Compound & Symmetry & System & Method & Remark & Result \\
\hline
CuFeSe2 & P3m1 & +1.5% biaxial strain in the (0001) plane & MS2 & - & theoretical band gap 0.00 eV \\
orthorhombic AlGaIn₂Sb₄ & #25 & - & r2SCAN & - & length of lattice vector a 4.492 Å; lattice constant b 8.984 Å; lattice parameter c 6.361 Å; mass density 5.261 g/cm3; average nearest-neighbor distance ⟨dNN⟩ 2.719 Å; distance from aluminum to the closest atom in its first coordination shell 2.693 Å \\
trigonal ZrSiC₂ & #156 & - & PET-MAD-S 1.6 (machine-learned potential) & - & ΔHf -0.16 eV/atom \\
tetragonal CdBaAsF & #129 & - & PBE0@PBE & - & theoretical band gap 2.30 eV \\
cubic Ru₃W & #221 & - & MACE-MPA-0 (machine-learned potential) & - & mean atomic volume 14.6 Å³ per atom \\
monoclinic NbTi₂N₃ & #12 & C2/m-ordered, unlike-pair fraction 44% & LDA & - & density of states within about 0.4 eV of the Fermi energy 0.415 states/eV per atom; relative energy taking the C2/m atomic ordering with 50% unlike-species pairs as zero -4.967 meV/atom \\
orthorhombic Ge₂TeSe & #26 & uniaxially strained by -2.4% along [100] & B3PW91 & - & theoretical minimum direct energy gap 1.452 eV \\
cubic molybdenum ditelluride & #205 & at a pressure of 1.5 GPa & rev-vdW-DF2 & - & density of states within about 0.4 eV of the Fermi energy 0.704 states/eV per atom; electron spin polarization in an energy window around EF -39.94 %; maximum spin magnetic moment on a single atom 1.707 μB \\
monoclinic W₂Nb₂S₅TeSe₂ & #6 & applied [010]–[100] shear of +3.38% & rSCAN & - & density of states within about 0.4 eV of the Fermi energy 0.316 states/eV per atom \\
Cs2SnGeBr6 & P4/mmm & +2.25% shear strain between [100] and [001] & PBEsol & - & average nearest-neighbor distance ⟨dNN⟩ 3.009 Å; distance from tin to the closest atom in its first coordination shell 2.816 Å; longest Sn bond length in the first coordination shell 2.898 Å \\
cubic Al₂Pd & #225 & - & TPSS & without LO-TO splitting & maximum zone-center phonon frequency (no LO-TO splitting) 279 cm-1 \\
Na2TaVO6 & Fm-3m & at 12 GPa & PET-MAD-S 1.6+D3(BJ) (machine-learned potential) & - & mean atomic volume 10.6 Å³ per atom \\
trigonal Al₂Nb₈C₃N₃ & #164 & - & PW91 & - & density of states within about 0.4 eV of the Fermi energy 0.408 states/eV per atom \\
half-Heusler TiPtGe & F-43m & +1% biaxial strain in the (111) plane, other dimensions held & r2SCAN & without LO-TO splitting & maximum zone-center phonon frequency (no LO-TO splitting) 241 cm-1 \\
monoclinic Th₂P₂SeS & #11 & at a pressure of 3 GPa & r2SCAN & - & density of states within about 0.4 eV of the Fermi energy 0.233 states/eV per atom \\
Ca2GaSbO6 & P4/mmm & - & PBE & doubtful: the cell is unstable against strain in DFT & elastic tensor component C11 309.0 GPa; elastic tensor component C12 82.28 GPa; elastic tensor component C13 82.43 GPa; elastic tensor component C33 246.4 GPa; elastic tensor component C44 -106.9 GPa \\